formula	space group	case	functional	remark	electron effective mass [m_e]
AlN (aluminum nitride)	F$\bar{4}$3m, No. 216	at a pressure of 3 GPa	WC	-	0.37
GeSiO$_4$	P$\bar{3}$m1, No. 164	-	DFT (PBEsol)	-	0.48
Ca2ScTaO6	Pmm2	-	DFT-LDA	doubtful	0.78
Mg4GeSiO8	P3m1	+1.6% uniaxial strain along [0001]	DFT (PBEsol)	-	0.40